hexagonal InZr4GeN2 (space group P-6m2); PET-OMat-S (machine-learned potential); G_VRH 70.37 GPa; E_VRH 179.9 GPa; stiffness matrix element C11 217.6 GPa; stiffness matrix element C12 97.28 GPa; stiffness matrix element C13 92.22 GPa; stiffness matrix element C33 218.1 GPa